First-principles data

Formula  Symmetry  System  experiment  Functional  Result
L12 Fe3Ge  -  transition: Curie  -  PBE linear response  Curie-Weiss temperature from linear response 1183 K; width of the magnon spectrum calculated by linear response 540 meV
Na2Rh3As  R-3m, rhombohedral  -  -  r2SCAN+rVV10  mean atomic volume 16.3 Å³ per atom
SrAu2GeSe4  I222, orthorhombic  -  -  r2SCAN+rVV10  formation enthalpy -0.71 eV/atom
alpha-PbF2  Pnma  gap: HSE06, wavelength: 589, thickness: 500  -  PBE with spin-orbit coupling, by independent particles and with the shift to HSE06's gap, at 589 nm  SOC-included sub-direct-gap refractive index at 589 nm 1.98; SOC-included birefringence at 589 nm (if the photon energy is less than the direct gap) 0.021
BiCuOSe  P4/nmm, tetragonal  -  -  HSE06  mean atomic volume 17.3 Å³ per atom
Ba2SrAg3P3  P-62m, hexagonal  -  -  r2SCAN with spin-orbit coupling  VBM spin splitting (r2SCAN) 0.000 meV; αR (VBM, r2SCAN) 0.00 eV Å; r2SCAN spin splitting at the conduction band minimum 10 meV; r²SCAN conduction-band-edge Rashba constant 0.15 eV Å; r²SCAN single-axis weight of the spin polarisation at the bottom of the conduction band 66 %
Li3Ni4Al9  Pm-3m, cubic  -  -  PBE  crystal density 3.99 g/cc; energy above the lowest-energy combination of other phases 64 meV/atom; cohesive energy (E_coh) 3.81 eV/atom; DOS at the Fermi level 0.18 per eV per atom
Ca4Mn3PtO12  P21/c, monoclinic  -  -  r2SCAN+U  magnetic moment 0.15 μB per atom
ZnBeS2  I-42d, tetragonal  -  -  PBE  calculated band-gap energy 3.22 eV
BaCa3  P63/mmc, hexagonal  -  -  r²SCAN  mean atomic volume 48.6 Å³ per atom
Cs2MnAt4  I-42m, tetragonal  -  -  r2SCAN+rVV10  mean atomic volume 48.8 Å³ per atom
claudetite (As2O3)  P21/c  -  As2O3 (amorphous): shear modulus = 4.5 GPa, Young's modulus = 11.9 GPa  r2SCAN+rVV10  modulus of elasticity in shear 16 GPa; elastic modulus (E) 38 GPa